Calculated properties

compound  space group  method  volume [Å³/atom]
LiSc3Rh4  Im-3m  r2SCAN  16
Cu$_{2}$AgSbS$_{4}$  I$\bar{4}$2m, tetragonal  optB86b-vdW  21
Rh$_{7}$Sc$_{4}$Ge$_{6}$  Im$\bar{3}$m, cubic  r2SCAN  16
AuZr  Cmcm, orthorhombic  optB86b-vdW  20